formula; space group; method; remark; relative energy vs. the Pm ordering with 67% heteroatomic pairs [meV atom⁻¹]
GeBiSbSe4; Cm; sX-LDA; doubtful: it includes the strain energy of another functional's geometry; 3.259